Computed values

- CH₃-capped (101) facet of SiO₂ in the α-cristobalite phase with 4.9 Si–CH₃ bonds per nm², C atom (bonded to 3 H and Al; one of 2 alike) of intact adsorbed AlMe2Cl, adsorbed at an areal density of 0.61/nm²: PBEsol ΔSCF on r2SCAN+rVV10 geometries (remark: not checked against measurements) C 1s XPS chemical shift vs. gas-phase Al(CH3)2Cl (its C bonded to 3 H and Al) -1.93 eV